First-principles data

tetragonal rutile SnO2, Ge dopant on a Sn site, chemical potentials referenced to the elemental phases | r2SCAN with HSE06 band edges (remark: not checked against measurements) | formation energy with Fermi level in mid gap: 0.69 eV | most stable charge with Fermi level in mid gap: 0.00 e
the reaction Al(CH3CH(CH2)CH3)(Cp)* → Al(CH3CH(CH2)CH3)* + (Cp)* on Al/Ni-terminated NiAl(110) | optB88-vdW//rev-vdW-DF2 (remark: the same calculation in rev-vdW-DF2 missed its lab check; the saddle is mainly another motion than the bond's breaking) | activation barrier from the adsorbed reactant: 0.41 eV
amorphous InGaZnO4, Ga atom (bonded to 5 O; 3.97 Å from the defect) at an O vacancy (charge +2; the missing O was bonded to 2 In and 1 Ga; nearest metals Ga at 2.4 Å, In at 2.5 Å, In at 2.5 Å, Ga at 3.0 Å and Zn at 3.1 Å) | LAK on r2SCAN geometries (remark: such values missed their lab check; a learned potential made the glass) | quadrupole coupling C_Q of ⁷¹Ga: -11.5 MHz
product complex of the gas-phase reaction RuCp2 + Si(OH)(NH2)3 → Ru(OSi(NH2)3)Cp + CpH, singlet; second reactant: a molecular model of a silanol on nitride; surface modeled: silicon nitride | r2SCAN-D4//ωB97X-D3(BJ) (remark: not checked against measurements) | enthalpy at 298 K relative to the separated reactants: 103.3 kJ/mol
gas-phase ligand-exchange TS for MoF6 + BCl3 → MoClF5 + BCl2F, step 1 of the 2-step path with 2S+1 = 1 | ωB97X-D3(BJ) | magnitude of the imaginary frequency: 241 cm-1 | total Hirshfeld charge on the first reactant's atoms: 0.05 e
wurtzite Al0.67Sc0.33N with Mg on 2.08% of the cation sites and Ti on 2.08% of the cation sites, stress-free, one quasi-random Al30Sc16TiMgN48 cell, single domain | HSE06 hybrid DFT (remark: not checked against measurements) | elastic constant C11: 310 GPa | elastic constant C12: 149 GPa | elastic constant C13: 133 GPa | elastic constant C33: 196 GPa | elastic constant C44: 104 GPa
diamond cubic Si in Fd-3m, Ga on Si's site next to interstitial Fe, charge +1, spin 2, about Cs symmetry, nucleus: Si with 4 Si at 2.35 to 2.36 Å, 4.8 Å from the atom with the most spin, mean of 2 alike | DD-PBE0 on HSE06 geometries (remark: the isotropic part lacks core polarization) | isotropic ²⁹Si hyperfine coupling a: -2.58 MHz | axial ²⁹Si hyperfine coupling b (A∥ = a + 2b): -1.49 MHz
clean ruthenium (0001) surface, reaction N2H4 → NH2* + NH2* (dissociative adsorption), lateral cell area of 1.01 nm² | r2SCAN+rVV10 | zero-point correction to the activation barrier (from the adsorbed state): -0.11 eV | zero-point correction to the transition-state energy (relative to the separated reactants): -0.03 eV | zero-point correction to the adsorption energy before reaction: 0.08 eV | zero-point correction to the reaction energy (from the separated reactants to the product): -0.03 eV
gaseous GeClBr, name: bromochlorogermylene | PBE0-D3(BJ)//ωB97X-D3(BJ) (remark: not checked against measurements) | adiabatic ionization energy: 9.76 eV | vertical electron affinity: 1.31 eV | adiabatic electron affinity: 1.57 eV | anion vertical detachment energy: 1.75 eV
breakdown of Ti(CH3)(NH)Cl3 already adsorbed on N/Ti-terminated TiN(100) into Ti(NH)Cl3* and CH3* | rev-vdW-DF2 (remark: this method missed its lab check) | activation barrier from the adsorbed reactant: 0.95 eV
Si0.5Ge0.5(100)-(2×1):H surface with one H bonded to each dimer atom, recoil ejection of SiH from the surface, COM kick to SiH along the outward normal, 3 Si-Ge bonds to slab, group's Si at depth 1.47 Å from topmost atom, A_cell = 1.22 nm², T = 0 K | r2SCAN molecular dynamics (remark: not checked against measurements) | threshold recoil energy: 8.15 eV | ratio of the threshold recoil energy to the frozen-atom removal energy: 1.25
quartz (SiO2) in P3_221, #154, Ga dopant on a Si site next to a Ge dopant on a Si site, charge -1, atom: Ge with 4 O at 1.70 to 1.76 Å, part of the defect | HSE06 ΔSCF on r2SCAN geometries (remark: such values missed their lab check) | core-level Ge 2p binding-energy shift (relative to Ge on Si's site at charge 0): -1.33 eV
β-Si3N4(0001) surface with 6.0 NH2 and 6.0 NH groups per nm², Cl atom (in ClHSi; bonded to Si) of the adsorbed product of the step N-SiH2Cl* + H → N-SiHCl* + H2 (earlier: SiH2Cl2 binds at N-H and loses Cl as HCl), surface concentration Γ = 0.67 nm⁻² | HSE06 ΔSCF on r2SCAN+rVV10 geometries (remark: its lab check passed, but had no case like this; the product may have lower forms) | core-level Cl 2p3/2 binding energy (from the vacuum level of the adsorbate-free surface, calibrated to one measured line): 203.86 eV
Sc4Ir7Ge6 in Im-3m, #229, r2SCAN-relaxed structure | LAK | mean Fermi velocity: 3.40 ×10⁵ m/s
self-adatom on bcc Mo(110), larger simulation cell, 126 sites, ideal bulk termination | RPBE (remark: the same calculation in r2SCAN missed its lab check) | migration barrier (along [001]): 0.57 eV | migration barrier (across [001]): 0.57 eV
gas-phase dissociation Rh(acac)(C2H4)⁺ → Rh(acac)⁺ + C2H4, acac: acetylacetonato | ωB97M-V//ωB97X-D3(BJ) (remark: not checked against measurements) | dissociation energy at 0 K: 1.71 eV
BaAl2Ge2 in I4/mmm, r2SCAN structure | HSE06 hybrid DFT | ballistic conductance per area (across the (001) plane): 0.114 ×10¹⁵ S/m² | ballistic conductance per area (across the (100) plane): 0.132 ×10¹⁵ S/m² | ballistic conductance per area (across the (110) plane): 0.129 ×10¹⁵ S/m² | ballistic conductance per area (across the (101) plane): 0.132 ×10¹⁵ S/m² | ballistic conductance per area (across the (111) plane): 0.130 ×10¹⁵ S/m²
gaseous WF5(NHtBu), name: (tert-butylamido)pentafluorotungsten | ωB97X-D3(BJ) | zero-point energy: 4.123 eV
electron-induced loss of a singly charged fluorine cation from gas-phase HfOF leaving neutral HfO and 2 free electrons | PBE0-D3(BJ)//ωB97X-D3(BJ) (remark: not checked against measurements) | thermochemical threshold energy at 0 K: 23.31 eV
rock-salt MgO supercell with 1 of its 16 Mg atoms replaced by Be, (111) film clamped to the lattice of NbN, space group Cm, pseudocubic axes a ≤ b ≤ c | DFT (PBEsol) (remark: not checked against measurements; includes local shifts around the defects) | mean polar displacement of Mg along a: 0.019 Å | mean polar displacement of Mg along b: 0.024 Å | mean polar displacement of Mg along c: 0.024 Å | ionic polarization from formal charges: 13.9 μC/cm²
In2O3 in the amorphous state, In atom (bonded to 6 O at 2.09 to 2.54 Å), defect-free quenched configuration #2 | LAK on r2SCAN geometries (remark: such values missed their lab check, which had only other elements; a learned potential made the glass) | quadrupole coupling C_Q of ¹¹⁵In: 186 MHz
β-Ga2O3, Li dopant on a Ga site, 4i lattice site, nearest-neighbour shell of 4 O atoms, mean separation 1.85 Å | r2SCAN meta-GGA (remark: this charge state isn't settled) | distance from the Li atom to its nearest neighbour, O (charge +1): 1.85 Å | displacement of the Li atom from the lattice site (charge +1): 0.15 Å | distance from the Li atom to its nearest neighbour, O (charge 0): 1.86 Å | displacement of the Li atom from the lattice site (charge 0): 0.12 Å
5-layer stack of WS2 in AbA CaC AcA BaB AbA stacking, registry given bottom first, anions in caps | DFT-LDA (remark: not checked against measurements) | computed band gap: 0.93 eV
AlN, O dopant on a N site next to a Si dopant on an Al site, lowest-energy structure taken separately for each charge | r2SCAN meta-GGA (remark: not checked against measurements) | lowest principal value of the elastic dipole (positive if it expands the crystal) (charge -1, Fermi level at the valence band top): 0.4 eV | middle principal value of the elastic dipole (positive if it expands the crystal) (charge -1, Fermi level at the valence band top): 2.8 eV | highest principal value of the elastic dipole (positive if it expands the crystal) (charge -1, Fermi level at the valence band top): 10.4 eV